First-principles data

K5Mo2O8(OH)·H2O (space group P21/m) by DFT (r2SCAN) -> crystal density 2.63 g/cc, E_compound − E_competing phases 29 meV per atom, cohesive energy 4.51 eV atom⁻¹
SnV2I6 (space group P-31m) by r²SCAN+rVV10 -> crystal density 5.21 g/cc, E_compound − E_competing phases 62 meV per atom, cohesive energy 3.13 eV atom⁻¹
Ni3InSnSe2 (space group R-3m) by DFT (r2SCAN) -> crystal density 7.88 g/cc, E_compound − E_competing phases 64 meV per atom, cohesive energy 3.85 eV atom⁻¹, total DOS at the Fermi energy 0.49 per eV per atom
Co2(SeO3)(TeO3) (space group R3) by r²SCAN+U+rVV10 -> crystal density 5.07 g/cc, E_compound − E_competing phases 31 meV per atom